| Compound | Space group | Case | Theory | Remark | Result |
|---|---|---|---|---|---|
| Ru2Al3 | I4/mmm | randomly placed Ru atoms on Al sites, 6.0 per 100 lattice sites, or 10% of the Al sites, begun with parallel moments | r2SCAN on PBEsol geometries | this functional tends to overestimate metals' moments | density of states at the Fermi level 0.38 states/(eV atom) |
| HfZrO4 (hafnium zirconate) | Pc, #7 | N-Y pair (N(O)–Y(Zr)), orthorhombic (polar), (001) planes occupied alternately by Hf and Zr, defect charge +1, O site with CN = 3, C1 local symmetry | PBEsol at r2SCAN's lattice | - | bond length N-O (at the defect) 1.368 Å |
| clean Ir(111) surface | - | band of the antisymmetric C-H stretch of CH2 bonded to C and Ir (one mode per cell) at the reacting site after the step Ru(EtCp)2 → C14H17Ru* + H* (Ru(EtCp)2 dissociates at a C-H bond of an ethyl's CH3), 1.0 nm² surface cell | r2SCAN+rVV10 | such values missed their lab check in r2SCAN+rVV10; the product may have lower forms | harmonic wavenumber 3029 cm-1; anharmonic wavenumber (Morse estimate) 2888 cm-1; harmonic wavenumber with D in place of H 2245 cm-1 |
| Al0.25Ga0.75N(0001)–Al2O3 interface structure | - | Al atom (bonded to 1 H at 1.69 Å and 4 O at 1.80 to 1.88 Å; bonded to the added H; 1.7 Å into the amorphous Al2O3 from the interface at the Ga face (0001) of Al0.25Ga0.75N) at interstitial H (charge -1; 0.3 Å into the amorphous Al2O3 from the interface at the Ga face (0001) of Al0.25Ga0.75N) in a stack | r2SCAN ΔSCF on HSE06 geometries | atoms' shifts narrowly missed their lab check; one small model of the interface; the glass has partly ordered; the frozen core made Al's shifts 12% off in test molecules; includes this model's interface dipole | core-level Al 2p binding-energy shift (relative to the mean line inside the Al0.25Ga0.75N without the defect) 0.06 eV |
| amorphous indium gallium zinc oxide with an atomic ratio of In:Ga:Zn = 3:2:1 | - | In atom (bonded to 6 O; 3.33 Å from the defect) at an O vacancy holding one H (charge -1; as H on metal; the missing O was bonded to 2 In and 2 Ga; nearest metals Ga at 1.6 Å, Ga at 1.7 Å, In at 2.5 Å, In at 2.9 Å and In at 3.5 Å) | HSE06 on r2SCAN geometries | such values missed their lab check, which had only other elements; a learned potential made the glass; metals trap two of the electrons, and in HSE06 such forms are almost never as stable as charge +1; includes a lasting rearrangement of the glass | quadrupole coupling C_Q of ¹¹⁵In 176 MHz |
| amorphous In-Ga-O with In:Ga = 3:1 | - | O atom (of a hydroxyl; neighbours In at 2.15 Å (which has 5 O), In at 2.34 Å (6 O), In at 2.37 Å (6 O); H at 0.975 Å; 0.98 Å from the defect) at interstitial H (charge -1; as a hydroxyl; nearest metals In at 2.5 Å, In at 2.5 Å, In at 2.8 Å, In at 3.0 Å and In at 3.3 Å) | LAK on r2SCAN geometries | such values missed their lab check; a learned potential made the glass; it may ionize in a larger cell; metals trap two of the electrons, and in HSE06 such forms are almost never as stable as charge +1; includes a lasting rearrangement of the glass | quadrupole coupling C_Q of ¹⁷O -5.99 MHz; field-gradient asymmetry η 0.32 |
| β-gallium sesquioxide | - | Ca-Zn pair (Ca(Ga)–Zn(Ga)), ground-state configuration in each charge state | r2SCAN meta-GGA | not checked against measurements | relaxation volume (charge -1, Fermi level at the valence band top) 15.3 Å³; relaxation volume (charge -1, Fermi level at the conduction band bottom) 8.0 Å³ |
| WO3 | P21/c | Zn on W's site | r2SCAN meta-GGA | this charge state isn't settled | distance from the Zn atom to its nearest neighbour, O (charge +1) 1.86 Å; displacement of the Zn atom from the lattice site (charge +1) 0.80 Å; distance from the Zn atom to its nearest neighbour, O (charge 0) 1.86 Å; displacement of the Zn atom from the lattice site (charge 0) 0.65 Å; distance from the Zn atom to its nearest neighbour, O (charge -1) 1.91 Å; displacement of the Zn atom from the lattice site (charge -1) 0.54 Å |
| NiSi (nickel monosilicide) | Pnma, #62 | vanadium atoms randomly occupying nickel lattice sites, defect concentration 6% on the Ni sublattice, 3.1 per 100 sites overall, FM starting configuration | LDA on PBEsol geometries | - | density of states at the Fermi level 0.34 states/(eV atom) |
| alpha-quartz germanium(IV) oxide | P3121, #152 | Br at the O position | r2SCAN meta-GGA | this charge state isn't settled | distance from the Br atom to its nearest neighbour, Ge (charge -1) 2.22 Å; displacement of the Br atom from the lattice site (charge -1) 0.41 Å |
| titanium aluminum nitride TiAlN2 | I41/amd, #141 | V_N–Ar complex, Ar, neighbours: 3×Al, 3×Ti, 10×N | r2SCAN meta-GGA | not checked against measurements; the small cell strains the interstitial, raising its energy | binding energy of interstitial Ar to the vacancy (positive if they attract, without zero-point energy) 6.02 eV; binding energy of interstitial Ar to the vacancy (positive if they attract, with zero-point energy) 6.03 eV |
| otherwise hydrogen-terminated Si(001)-2×1 surface | - | reaction GeCl3* + H* → GeCl2* + HCl(g) (elimination from an adsorbed fragment; the group's Cl leaves with the other site's H) at the two atoms of one dimer (Si-GeCl3 and Si-H), cell area 2.36 nm² | HSE06-D3(BJ)//r2SCAN+rVV10 with a ωB97M-V cluster correction | not checked against measurements; the path's product lies well above the lowest | reaction energy (to the separated products) 3.16 eV; reaction energy (to the adsorbed products, before desorption) 2.90 eV; desorption energy of the gaseous product 0.26 eV |
| Ge (germanium) | Fd-3m, #227 | Te replacing Ge at the 90° Lomer dislocation, Burgers vector 1/2⟨110⟩, line along ⟨110⟩, glide plane (001), core structure: 5/7 ring, one defect per 16.1 Å of line | dielectric-dependent r2SCAN hybrid on r2SCAN geometries | the same calculation in r2SCAN missed its lab check in Si; an electronic state is unsure; the crystal between the cell's cores is strongly sheared | binding energy to the dislocation (positive if they attract, Fermi level 12% of the way up the gap, charge +1 at the core and +2 in the bulk) 0.75 eV |
| Zn0.67Mg0.33O:Se (wurtzite, 4.17% of anion sites substituted) | - | fully relaxed Zn32Mg16O46Se2 supercell, one special quasi-random structure | HSE06 hybrid DFT | the same calculation in r2SCAN+rVV10 missed its lab check | optical permittivity perpendicular to c 3.50; optical permittivity along c 3.57 |
| a Ga dangling bond (backed by three N) with added SH near the interface of SiO2 on the polar faces of GaN | - | 0.7 Å into the GaN from interface 1, the Ga face, (0001), of GaN against SiO2 | HSE06 hybrid DFT | one site in one model; the site was built around H, so may be tight; a lower structure may be missing; the passivant also bonds to other atoms; its depth differs with its charge; not checked against measurements | passivation reaction energy (negative if exothermic) exchanging atoms with orthorhombic S8 and H2 molecules (Fermi level at mid-gap of GaN) -0.26 eV; passivation reaction energy (negative if exothermic) from H2S, releasing 1/2 H2 (Fermi level at mid-gap of GaN) 0.17 eV |
| V2AlC (vanadium aluminium carbide) | P63/mmc, #194 | oxygen trapped by the vanadium vacancy | PBEsol on rescaled r2SCAN geometries | not checked against measurements | log10 of the vacancies per host atom needed to trap half of the O (100 °C) -5.6; log10 of the vacancies per host atom needed to trap half of the O (400 °C) -3.4; log10 of the vacancies per host atom needed to trap half of the O (800 °C) -2.3 |
| B substituted at the Ru position in non-crystalline Ru50Zr50 | - | mean across local environments, one per site | PBEsol on r2SCAN geometries | the same calculation in r2SCAN missed its lab check; a learned potential made the glass; only 1 site gave a value; sites were chosen for an easy hop of the host's atom | activation energy of the vacancy hop relative to Ru's own (barrier difference less binding) 0.49 eV |
| amorphous Ga-Zn-O with Ga:Zn = 2:1 | - | O atom (bonded to 3 Ga; 3.71 Å from the defect) at an O vacancy holding one H (charge +1; as H on metal; the missing O was bonded to 3 Ga; nearest metals Ga at 1.6 Å, Ga at 2.7 Å, Ga at 3.2 Å, Ga at 3.4 Å and Zn at 3.4 Å) | r2SCAN meta-GGA | not checked against measurements; a learned potential made the glass; without the cell's charged background, about 0.2 eV higher per unit of positive charge; with the core hole its sign may differ | initial-state O 1s binding-energy shift (relative to its element's mean in the defect-free film) 0.24 eV; initial-state O 1s binding-energy shift (relative to the same atom without the defect) 0.02 eV |
| α-quartz silicon(IV) oxide | - | Ag at the Si position, charge +1, spin 1, about C1 symmetry, nucleus: Si with 4 O at 1.59 to 1.70 Å, 1.7 Å from the atom with the most spin, mean of 2 alike | HSE06 hybrid DFT | a lower, rearranged state exists; may be spin-contaminated; the isotropic part lacks core polarization | principal ²⁹Si hyperfine value (smallest in size) 16.1 MHz; principal ²⁹Si hyperfine value (middle in size) 17.5 MHz; principal ²⁹Si hyperfine value (largest in size) 17.9 MHz |
| clean Pt(111) surface | - | C atom (bonded to 2 H, O and C) of intact adsorbed EtOH, coverage 0.94 × 10¹⁴ cm⁻² | r2SCAN ΔSCF on r2SCAN+rVV10 geometries | - | core-level C 1s binding energy (from the Fermi level, calibrated to one measured line) 285.73 eV |
| MgO (magnesium monoxide) | - | Al-N pair (Al(Mg)–N(O)), charge +1, spin 1/2, about C2v symmetry, nucleus: N with 1 Al at 1.98 Å and 5 Mg at 2.15 to 2.24 Å, part of the defect and with the most spin | HSE06 hybrid DFT | - | principal ¹⁴N hyperfine value (smallest in size) -21.9 MHz; principal ¹⁴N hyperfine value (middle in size) -22.2 MHz; principal ¹⁴N hyperfine value (largest in size) 85.6 MHz; core-polarization part of the isotropic ¹⁴N hyperfine coupling -35.3 MHz |
| reaction Co(tmeda)Cl* → CoCl* + tmeda* on Co(0001) | - | tmeda: tetramethylethylenediamine | harmonic transition-state theory on optB88-vdW//rev-vdW-DF2 | the same calculation in rev-vdW-DF2 missed its lab check on barriers; a pose with a barely broken bond is lower; no saddle, and the path may rise further | log10 of the forward rate constant in s⁻¹ (200 °C) 3.4; log10 of the forward rate constant in s⁻¹ (300 °C) 5.2; log10 of the forward rate constant in s⁻¹ (400 °C) 6.4 |
| 4H-carborundum | - | Cl-Ti pair (Cl(C)–Ti(Si)), ground-state configuration in each charge state | HSE06 hybrid DFT | not checked against measurements | lowest principal value of the elastic dipole (positive if it expands the crystal) (charge +2, Fermi level at the valence band top) 5.3 eV; middle principal value of the elastic dipole (positive if it expands the crystal) (charge +2, Fermi level at the valence band top) 29.5 eV; highest principal value of the elastic dipole (positive if it expands the crystal) (charge +2, Fermi level at the valence band top) 31.4 eV |
| reaction Al(CH3CH(CH2)CH3)3* → Al(CH3CH(CH2)CH3)2* + CH3CH(CH2)CH3* on Al/Cu-terminated θ-CuAl2(101) | - | - | harmonic transition-state theory on rev-vdW-DF2 | this method missed its lab check on barriers | log10 of the forward rate constant in s⁻¹ (200 °C) 11.0; log10 of the forward rate constant in s⁻¹ (300 °C) 11.2; log10 of the forward rate constant in s⁻¹ (400 °C) 11.3; log10 of the backward rate constant in s⁻¹ (300 °C, per site at unit coverages) 5.7; log10 of the reaction probability per collision from the gas (300 °C) 0.0 |
| rhombohedral Bi2Se3 | R-3m | B on Se's site, on the 3a site with 6 Bi neighbours at a mean 3.07 Å, with the pure elements as reservoirs | r2SCAN+rVV10 with HSE06 band edges | an unsure finite-size correction; not checked against measurements | formation energy with Fermi level in mid gap 3.22 eV; most stable charge with Fermi level in mid gap 5 e |
| aqueous conversion of [Sn(C2H8N2)(C2H9N2)(OH)]²⁺ (distorted seesaw, singlet, ligand bound by 3 amine N, protonated at amine N) to [Sn(C2H8N2)2]²⁺ (seesaw, singlet, ligand bound by 4 amine N) | - | balanced by liquid water; ligand, in any protonation state: ethylenediamine | LC-ωPBE-D3(BJ)/SMD//B3LYP-D4 with no outer waters | not checked against measurements | standard Gibbs energy change at 25 °C -20.7 kJ/mol |
| atomic Cl on Cl-precovered Rh(211) (5.6 Cl/nm²) | - | supercell area of 1.07 nm² | rev-vdW-DF2 | - | shortest bond from adsorbate Cl to surface Rh 2.38 Å |
| monoclinic HfO2 | P21/c | La on Hf's site next to interstitial Cu, in its lowest form at each charge | r2SCAN meta-GGA | not checked against measurements | transition level above valence band (+2/+1) 0.57 eV; pressure coefficient of the transition level's height above the valence band (+2/+1) -10 meV/GPa; pressure coefficient of the transition level's depth below the conduction band (+2/+1) 15 meV/GPa |
| the gas-phase dissociation FeF2(CO)2 → FeF(CO)2 + F | - | - | CCSD(T)//ωB97X-D3(BJ) | not checked against measurements; a ground state's spin is unsure; spin-contaminated | bond dissociation energy at 0 K 4.80 eV |
| pre-reactive complex of the gas-phase protonolysis reaction Zr(N(CH3)2)4 + HCOOH -> Zr(N(CH3)2)3(HCOO) + HN(CH3)2 | - | S = 0 | ωB97M-V//ωB97X-D3(BJ) | not checked against measurements | enthalpy at 298 K relative to the separated reactants -46.1 kJ/mol |
| acetic acid adsorbed on GaAs(100)-(2×2), ending in As-S pairs | - | coverage 0.78 per nm², intact | r2SCAN+rVV10 | - | net Bader charge on the adsorbate -0.04 e; vacuum level shift on adsorption -0.40 eV |
| amorphous indium gallium zinc oxide with an atomic ratio of In:Ga:Zn = 10:1:1 | - | In atom (bonded to 6 O at 2.11 to 2.28 Å), pristine, quenched model 6 | HSE06 on r2SCAN geometries | such values missed their lab check, which had only other elements; a learned potential made the glass | quadrupole coupling C_Q of ¹¹⁵In 175 MHz |